{"formula": "Cl dopant at the O site of amorphous In-Ga-O with cation ratio In:Ga = 2:1", "case": "site: O, original bond lengths: O–Ga 1.87 and 1.89 Å, O–In 2.41 and 2.47 Å", "xc": "HSE06", "remark": "a learned potential made the glass; not checked against measurements; one site in one model; includes a lasting rearrangement of the glass", "reaction energy ΔE for V_O (charge 0) + ½Cl2 → filled site (charge +1) with E_F at the conduction band minimum (negative if favourable) [eV]": -2.17, "reaction energy ΔE for V_O (charge +2) + ½Cl2 → filled site (charge +1) with E_F at the conduction band minimum (negative if favourable) [eV]": -1.57}
{"formula": "splitting of the SiH2-Si bond by HF at a (100)-type edge atom of a water-solvated ten-atom silicon cage with dangling bonds saturated by hydrogen", "case": "3 additional explicit water molecules, 1 M etchant, associative mechanism", "xc": "PBE0-D3(BJ)/SMD//B3LYP-D4", "remark": "this method missed its lab check; no saddle was found, so a constrained structure stands in for it", "Gibbs energy change from the separated reactants to transition state 2 (Si–Si bond scission) at 25 °C [kJ/mol]": 97.1}
{"formula": "MgZnO2", "sg": "Pmc21", "case": "Zr on Zn's site, an ordered alloy", "xc": "DD-RSH-CAM", "remark": "this charge state isn't settled", "nearest-neighbor Zr-O distance (charge state +2) [Å]": 1.96, "off-center distance of the Zr dopant, charge state +2 [Å]": 0.10}
{"formula": "fifth intermediate in the aqueous cleavage of the Si-N bond of Si(NH2)2(OH)-NHSiH3 (a cluster model of silicon nitride) by HF", "case": "2 further explicit waters, etchant at 1 mol/L, associative path; at this point: adduct", "xc": "B3LYP-D4/C-PCM", "Si–N distance to the leaving group [Å]": 1.941, "Si–F distance to the incoming group [Å]": 1.723, "angle between the newly formed bond and the leaving-group bond [degrees]": 87}
{"formula": "amorphous oxide of In and Ga in the atomic ratio 1:1", "case": "Ga atom (with a share of the trapped electrons; neighbours O at 1.87, 2.08 and 2.11 Å; nearest metal In at 2.96 Å; 3.32 Å from the defect) at an O vacancy holding one H (charge -1; as H on metal; the missing O was bonded to 3 In and 1 Ga; nearest metals Ga at 1.9 Å, In at 2.4 Å, In at 2.6 Å, In at 2.7 Å and In at 3.1 Å)", "xc": "r2SCAN ΔSCF", "remark": "not checked against measurements; a learned potential made the glass; it may ionize in a larger cell; metals trap two of the electrons, and in HSE06 such forms are almost never as stable as charge +1; includes a lasting rearrangement of the glass; without the cell's charged background, about 0.2 eV higher per unit of positive charge", "Ga 2p XPS binding energy shift vs. the mean over Ga atoms in the defect-free film [eV]": -0.75}
{"formula": "amorphous In-Zn oxide (In:Zn = 1:2)", "case": "O atom (bonded to 1 In and 3 Zn; 2.75 Å from the defect) at an O vacancy (charge +2; the missing O was bonded to 2 In and 2 Zn; nearest metals In at 2.2 Å, Zn at 2.2 Å, In at 2.3 Å, Zn at 2.8 Å and Zn at 3.4 Å)", "xc": "r2SCAN", "remark": "not checked against measurements; a learned potential made the glass; without the cell's charged background, about 0.2 eV higher per unit of positive charge; with the core hole its sign may differ", "O 1s XPS binding energy shift (initial-state approximation) referenced to the mean of all O sites in the defect-free film [eV]": 0.55, "initial-state O 1s core-level shift (CLS) from the same atom's binding energy in the pristine structure [eV]": 0.14}
{"formula": "anatase TiO2", "sg": "I41/amd", "case": "Sc on Ti's site, net spin 1 μB at charge 0 and 0 μB at charge -1", "xc": "HISS", "remark": "the same atoms are lower as another defect; the carrier changes its orbital on the way; such barriers missed their lab check, and real ones can be far lower", "classical electron-capture energy barrier from the crossing of the configuration-coordinate curves, initial charge 0 [eV]": 0.36, "Marcus barrier for electron capture in charge state 0 [eV]": 0.34}
{"formula": "oxygen-doped cubic BN (space group F-43m), 3.12% N-site substitution, 2.7×10²¹ cm⁻³", "case": "periodic charge-neutral doping, pristine r2SCAN lattice constants, SOC not included", "xc": "HSE06 on r2SCAN geometries", "remark": "not checked against measurements", "free-electron count per dopant": 1, "calculated undoped host band gap [eV]": 5.785}
{"formula": "amorphous In-Ga oxide (In:Ga = 1:2)", "case": "O atom (bonded to 3 In and 1 Ga; 3.71 Å from the defect) at interstitial H (charge -1; as a hydroxyl; nearest metals Ga at 2.3 Å, Ga at 2.5 Å, In at 2.5 Å, Ga at 2.9 Å and In at 3.0 Å)", "xc": "r2SCAN", "remark": "such values missed their lab check; a learned potential made the glass; metals trap two of the electrons, and in HSE06 such forms are almost never as stable as charge +1; includes a lasting rearrangement of the glass", "C_Q(¹⁷O) [MHz]": -1.55, "asymmetry η_Q of the quadrupole coupling tensor": 0.65}
{"formula": "amorphous SiO2 with 4.1 OH/nm²", "case": "reaction O-H* + O-Mn(iPr-amd)* → (O)2Mn* + HiPr-amd (later ligand exchange; following O-H* + Mn(iPr-amd)2 → O-Mn(iPr-amd)* + HiPr-amd; the grafted Mn is bonded to one O and one OH of the surface; iPr-amd = N,N'-diisopropylacetamidinato), 1.45 nm² simulation cell", "xc": "ωB97M-V//r2SCAN+rVV10", "remark": "not checked against measurements; a second program differs on some of this step's energies; one patch of a glass that a learned potential made", "ΔE to the non-interacting products (reaction energy) [eV]": 1.61, "reaction energy ΔE before by-product desorption, products adsorbed [eV]": -0.39, "desorption energy E_des (gaseous product) [eV]": 2.00}
{"formula": "bare monoclinic HfO2(001)", "case": "surface Hf atom (bonded to 5 O, and to Cl of the adsorbate; 0.9 Å below the adsorbate-free surface's top heavy atom; one of 2 alike) beside intact adsorbed SiCl4, coverage 0.95 per nm²", "xc": "HSE06 ΔSCF on r2SCAN+rVV10 geometries", "remark": "its lab check passed, but had no case like this; the surface is metastable, as it has a lower form; at best metastable, as a reacted form is lower; less sure for a transition metal in a compound", "Hf 4f7/2 core-level shift with respect to the substrate line [eV]": 0.16}
{"formula": "gaseous SiF(NH3)", "case": "name: amminefluorosilicon", "xc": "G0W0@ωB97X-D3(BJ)//ωB97X-D3(BJ)", "remark": "not checked against measurements", "negative of the energy of occupied level 7 relative to vacuum, counted from the highest, degenerate levels grouped [eV]": 15.2, "negative of the energy of occupied level 8 relative to vacuum, counted from the highest, degenerate levels grouped [eV]": 17.3, "negative of the energy of occupied level 9 relative to vacuum, counted from the highest, degenerate levels grouped [eV]": 18.8, "negative of the energy of occupied level 10 relative to vacuum, counted from the highest, degenerate levels grouped [eV]": 29.9, "negative of the energy of occupied level 11 relative to vacuum, counted from the highest, degenerate levels grouped [eV]": 35.7}
{"formula": "heavily Bi-doped diamond (Fd-3m, doping concentration 5.5 × 10²¹ cm⁻³, 3.12% of C lattice sites)", "case": "periodic charge-neutral doping, pristine r2SCAN lattice constants, SOC not included", "xc": "r2SCAN", "remark": "not checked against measurements; its carriers are neither clearly free nor bound", "doping-induced shift of the lowest sublevel of the split valence band edge [eV]": -1.618, "spectral weight of the lowest sublevel of the split valence band edge [%]": 25, "doping-induced shift of the second-lowest VBM-derived level [eV]": 0.548, "VBM spectral weight (second split component from the bottom) [%]": 64}
{"formula": "individual Au adatom on Ta(110) at +3% (tensile) in-plane biaxial strain", "xc": "r2SCAN+rVV10", "remark": "this method missed its lab check on metal adatoms; the program warned about an electronic state", "E_ads (vs. isolated atom, negative = bound) [eV]": -4.763}
{"formula": "H-terminated Si(100)-(2×1) (one H per dimer atom)", "case": "band of the bend of CH bonded to two C and Ru (mixed with the C-C stretch of CH bonded to two C and Ru; the 2nd highest in wavenumber of 5 such; 2 modes per cell) at the reacting site after the step Si-H* + Ru(EtCp)(dmpd) → Si-Ru(EtCp)* + Hdmpd (dmpd = 2,4-dimethylpentadienyl), slab model with a cell area of 1.2 nm²", "xc": "rev-vdW-DF2", "remark": "the product may have lower forms", "mean harmonic wavenumber weighted by IR intensity [cm⁻¹]": 1188}
{"formula": "β-Si3N4(0001) with 6.0 F and 6.0 NH per nm²", "case": "one impact of a neutral 25 eV Ar atom, incident along the normal, on a line that passes 0.15 Å from H 0.7 Å above the top and 0.52 Å from N 0.2 Å below the top, slab at 0 K", "xc": "PBEsol molecular dynamics", "remark": "not checked against measurements; one trajectory, not a mean", "final number of broken substrate bonds": 0.00}
{"formula": "perovskite CaTiO3 with 4 Na for Ca and 4 Nb for Ti in 8 formula units", "case": "one quasi-random cell, stress-free, space group P1, pseudocubic axes a ≤ b ≤ c", "xc": "PBEsol", "remark": "not checked against measurements", "unit-cell dimension a [Å]": 3.838, "b [Å]": 3.852, "unit-cell dimension c [Å]": 3.861, "V/f.u. [Å³]": 57.07}
{"formula": "Ir(cyclo[CH2CHCHCHCHCH])(MeCp) adsorbed on Ir(100)", "xc": "rev-vdW-DF2", "remark": "a bond is so stretched that an adsorbate may be little more than its pieces; an adsorbate's ring lies on the surface, and has nearly left its metal", "shortest Ir-Ir bond length at the adsorbate/surface interface [Å]": 2.51, "nearest-neighbour C_ads–Ir_surf distance [Å]": 2.12, "length of the longest C-C bond within the adsorbed species [Å]": 1.52, "intra-adsorbate Ir–C bond length [Å]": 2.04}
{"formula": "SiH2F2* → SiHF2* + H* on Si-terminated ZrSi2(021) (c < a < b)", "xc": "harmonic transition-state theory on RPBE//rev-vdW-DF2", "remark": "DFT didn't follow the whole path; the reactant is unbound in this method, so this means little", "base-10 logarithm of the forward reaction rate constant in s⁻¹ at 200 °C": 9.2, "base-10 logarithm of the forward reaction rate constant in s⁻¹ at 300 °C": 9.7, "base-10 logarithm of the forward reaction rate constant in s⁻¹ at 400 °C": 10.0}
{"formula": "hexagonal MoP", "sg": "P-6m2, no. 187", "case": "gallium diffusion by exchange with a vacancy, substitutional on the P site, paired with V_P", "xc": "PBEsol on r2SCAN geometries", "remark": "not checked against measurements; activation energies built on it missed their lab check", "in-plane migration barrier, (001) plane [eV]": 1.92, "upper bound on the migration barrier for three-dimensional diffusion [eV]": 4.81, "highest saddle-point energy for solute jumps, relative to the most stable solute–vacancy pair [eV]": 1.56}
{"formula": "gas-phase ion-pair formation e⁻ + TeH(NEt2) → Te(NEt2)⁺ + H⁻ + e⁻", "xc": "r2SCAN-D4//ωB97X-D3(BJ)", "remark": "not checked against measurements; a ground state's spin is unsure", "0 K thermochemical limit for the reaction [eV]": 8.92}
{"formula": "amorphous In-Ga oxide (In:Ga = 1:5)", "case": "O atom (bonded to 3 Ga; 3.23 Å from the defect) at an O vacancy (charge +2; the missing O was bonded to 1 In and 2 Ga; nearest metals Ga at 1.9 Å, In at 2.2 Å, Ga at 2.3 Å, Ga at 3.2 Å and Ga at 3.3 Å)", "xc": "HSE06 on r2SCAN geometries", "remark": "such values missed their lab check; a learned potential made the glass", "C_Q(¹⁷O) [MHz]": 4.80}
{"formula": "interstitial N at the Σ5 (310)[001] symmetric tilt grain boundary in bcc Mo", "case": "one N atom per 0.31 nm² of GB area, tension normal to the GB at 0 K, lateral lattice parameters fixed, 52-site bicrystal, minimum width 5.2 Å, GB spacing 13 Å", "xc": "PBEsol", "remark": "not checked against measurements; a rearranged structure's, as it gave way in part first, so it may depend much on the loading steps; usually a few % past an instability", "highest normal stress reached in ideal tensile deformation [GPa]": 29.4}
{"formula": "the reaction Al(C2H5)3* → Al(C2H5)2* + C2H5* on Al/Ni-terminated NiAl(110) precovered with 3.2 C2H5 per nm²", "case": "0.94 nm² cell", "xc": "RPBE//rev-vdW-DF2", "remark": "the saddle has no imaginary mode on a rigid slab; any barrier to entering the layer is left out", "saddle-point energy with respect to the gaseous reactant [eV]": 1.42}
{"formula": "Zn- and Mo-codoped o-ZrO2 (Pca2₁), Zn at 6.25% and Mo at 6.25% of the cation sublattice", "case": "fully relaxed, single Zr28Zn2Mo2O64 SQS", "xc": "r2SCAN+rVV10", "volume/cation [Å³]": 33.62, "mean polar displacement of the anions from their fluorite sites [Å]": 0.272}
{"formula": "Al–CH3 bond cleavage in adsorbed Al(CH3) to give adsorbed fragments on Rh(100)", "xc": "r2SCAN+rVV10//rev-vdW-DF2", "remark": "the same calculation in rev-vdW-DF2 missed its lab check", "transition-state energy relative to the adsorbed reactant [eV]": 0.61}
{"formula": "isolated F atom on a freestanding graphene monolayer with a single C vacancy defect", "xc": "RPBE-D3(0) on r2SCAN+rVV10 geometries", "remark": "r2SCAN+rVV10 missed the one such barrier measured; partly strain, at r2SCAN+rVV10's lattice constant", "relative energy of the penetration transition state, pristine-sheet adatom reference [eV]": 0.22}
{"formula": "surface step MoI4* + H* → MoI3* + HI* on the Si-terminated (112) surface of tetragonal MoSi2 with 7.3 pre-adsorbed H per nm²", "case": "periodic surface cell of 1.24 square nanometres", "xc": "harmonic transition-state theory on RPBE//rev-vdW-DF2", "remark": "the surface itself rearranges; the layer rearranges into a higher form than its reference, and a lower one may exist; it may split as it lands; only an estimate, as no saddle converged; may be too fast, as any rise to the separated fragments isn't counted", "log10(k_f/s⁻¹) at 200 °C, per site at unit coverages": -7.0, "log10(k_f/s⁻¹) at 300 °C, per site at unit coverages": -3.5, "log10(k_f/s⁻¹) at 400 °C, per site at unit coverages": -1.1}
{"formula": "rutile GeO2 (P42/mnm) with W at 6.25% of the Ge positions and a dopant density of 2.2 × 10²¹ /cm³", "case": "neutral dopant superlattice, lattice fixed at the undoped r2SCAN value, D_2h site, without SOC", "xc": "r2SCAN", "remark": "not checked against measurements; another form is close in energy, and other methods may prefer it; dopant states pin the Fermi level, so the carrier count is an estimate", "doping-induced valence band edge shift (aligned at the host cores) [eV]": -0.044, "spectral weight P_Km(k) of the valence band edge state [%]": 99, "percentage contribution of tungsten to the valence band maximum (VBM) [%]": 0.1, "valence band edge spin splitting (minority minus majority) [eV]": 0.017, "shift of the conduction band minimum on doping, referenced to the host atomic cores [eV]": 0.250, "conduction-band-edge spectral weight after doping [%]": 92}
{"formula": "cubic C", "sg": "Fd-3m, no. 227", "case": "scandium on a lattice site, overall spin moment 0 μB when the defect charge is +1, 1 μB when it is 0", "xc": "r2SCAN", "remark": "the spin is unsure; may be a broken-symmetry spin state", "mass-weighted lattice relaxation ΔQ between the +1 and 0 charge states [amu^½ Å]": 1.23, "max. atomic displacement, +1/0 [Å]": 0.17}
{"formula": "free-standing Hf0.5Zr0.5O2 slab (parent phase: monoclinic P21/c, orientation: (-111), cation layers: 6)", "case": "Hf/Zr alternating planes, non-passivated, 1 Ca_Hf and 1 V_O in each 44 Å² cell, dopants placed in the outermost cation layer", "xc": "one-shot HSE06 on r2SCAN+rVV10 orbitals and geometries", "remark": "the same calculation in r2SCAN+rVV10 missed its lab check", "energy change on moving Ca from the film's middle to the site, negative if favorable [eV per Ca]": -2.056}
{"formula": "T-phase (P42/nmc) ZrO2 (101) film with 6 layers of metal ions and vacuum on both sides", "case": "indexed on a 3.6 × 3.6 × 5.2 Å cell, with 2 H2O taken up on each face, doped with 2 Gd for Zr and 1 O vacancy per 45 Å² cell, dopants in the outermost cation layer", "xc": "r2SCAN on r2SCAN+rVV10 geometries", "remark": "not checked against measurements", "solution energy relative to bixbyite Gd2O3 and monoclinic ZrO2 [eV per Gd]": -0.660}